DFT results

Compound  Symmetry  System  Method  Remark  Result
a single Mo adatom on bare TiC(100)  -  -  r2SCAN+rVV10  this method missed its lab check on barriers  surface migration energy by the hopping mechanism, easiest direction 1.039 eV
splitting of a free SnF$_3$I molecule into neutral SnF$_3$ and I fragments  -  -  ωB97M-V//ωB97X-D3(BJ)  not checked against measurements  D_0 2.38 eV
the gas-phase dissociation Ir(hfac)(CO)⁺ → Ir(hfac) + CO⁺  -  hfac: hexafluoroacetylacetonato  ωB97M-V//ωB97X-D3(BJ)  not checked against measurements  dissociation energy at 0 K 8.81 eV
gaseous ZrCp(NMe2)3⁻  -  doublet, anion of: (cyclopentadienyl)tris(dimethylamido)zirconium  ωB97X-D3(BJ)  the ion is at best metastable  minimum center–ligand bond length r(Zr–C) 2.478 Å; max. central atom-ligand distance d(Zr-C) 2.631 Å; r(Zr-N) (center to ligand) 2.139 Å; minimum Cp–Zr–N angle 108 °; θ$_{max}$(Cp–Zr–N) 133 °; smallest nitrogen–zirconium–nitrogen angle 94 °
orthorhombic Pca2₁ ZrO$_2$  -  (101) film at +1% biaxial strain  r2SCAN+rVV10  not checked against measurements  mean strain-clamped static permittivity, electronic plus ionic 26.1; ε$_{zz}$^S (static, z along the film normal) 24.4; ⟨ε$_∞$⟩ 5.06; ε$_a$ at fixed strain (static, long axis) 21.8; constant-strain static dielectric constant, b-axis component 28.8; polar-axis (c) static dielectric constant, strain-clamped 27.7
beta-Ga$_2$O$_3$  C2/m, No. 12  F on the O site next to a vacancy on the Ga sublattice (FO–VGa), charge +1, spin 3/2, on the Ga site with 4 O at a mean 1.84 Å and the O site with 3 Ga at a mean 1.91 Å, about Cs symmetry, nucleus: Ga with 6 O at 1.91 to 2.06 Å, 3.42 Å from the atom with the most spin, mean of 2 alike  PBEsol on HSE06 geometries  the ground state is unsure; the sign means little, as η is near 1  e²qQ/h for ⁶⁹Ga 9.78 MHz
clean W(110) surface  -  reaction EtI → C2H5* + I* (EtI = iodoethane), 1.13 nm² cell, gas at 10 Pa  transition-state theory on optB88-vdW//r2SCAN+rVV10  r2SCAN+rVV10 missed its lab check on sticking probabilities; with estimated vibrations  log10 of the net rate per site in s⁻¹ at 150 °C, ignoring competing reactions 4.3; log10 of the net rate per site in s⁻¹ at 250 °C, ignoring competing reactions 4.3; log10 of the net rate per site in s⁻¹ at 350 °C, ignoring competing reactions 4.2; log10 of the net rate per site in s⁻¹ at 450 °C, ignoring competing reactions 4.2
a shorted capacitor of polar (Pca21) HfO2 (001) between O-ended IrO2(100) electrodes  -  8 cation planes thick, rutile IrO2 strained to fit the film, abrupt single-domain model, polarization counted from cubic fluorite, at the interface that the polarization points toward  r2SCAN+rVV10  not checked against measurements; the electrode is strained by up to 5.1%; the film became distorted at an interface; the film reconstructed here  areal density of Hf(film)–Ir(electrode) contacts 14.0 per nm²; shortest Hf(film)–Ir(electrode) distance 2.68 Å; average Hf–Ir contact length (Hf in the film, Ir in the electrode) 3.24 Å
Si(100)-(2×1):Cl with one Cl on each dimer atom  -  etch step (*Si)SiCl3 + Cl2(g) → *SiCl + SiCl4(g) (Cl2 breaking the last Si-Si back bond; once the site has reacted with 2 Cl2; Ge in place of one of the site's Si neighbours), 1.18 nm² cell  ωB97M-V//r2SCAN+rVV10  not checked against measurements; includes the strain of a crowded layer  overall reaction energy, separated reactants to separated products -4.28 eV
low-density amorphous InGaZnO$_4$ (5.24 g/cm³)  -  Ga atom (neighbours O at 1.84, 1.85, 1.90 and 1.91 Å; nearest metal Zn at 3.07 Å; 2.88 Å from the defect) at interstitial H (charge +1; as a hydroxyl; nearest metals In at 2.4 Å, In at 2.6 Å, Ga at 2.9 Å, Ga at 3.0 Å and Zn at 3.2 Å)  HSE06 ΔSCF on r2SCAN geometries  not checked against measurements; a learned potential made the glass; without the cell's charged background, about 0.2 eV higher per unit of positive charge  E$_B$(Ga 2p) − ⟨E$_B$(Ga 2p, defect-free film)⟩ 0.09 eV
2H-MoS$_2$  P6$_3$/mmc, No. 194  Ca on the Mo site (CaMo), in the growth that favours it most, with chemical potentials relative to the elements of -4.95 eV for Ca and -2.97 eV for Mo  r2SCAN+rVV10 with HSE06 band edges  not checked against measurements  defect formation energy ΔH$_D$,q (q = 0, E$_F$ = E$_V$) 4.89 eV; defect formation energy ΔH$_D$,q (q = -1, E$_F$ = E$_V$) 5.16 eV; defect formation energy ΔH$_D$,q (q = -2, E$_F$ = E$_V$) 5.94 eV; energy of defect formation with the Fermi level at the gap centre 4.42 eV
zinc-blende AlP  F-43m  Mg on Al's site, with the pure elements as reservoirs  r2SCAN with HSE06 band edges  not checked against measurements  energy of defect formation with the Fermi level at the gap centre 0.89 eV; thermodynamically stable charge state at E$_F$ = E$_{VBM}$ + E$_g$/2 -1 e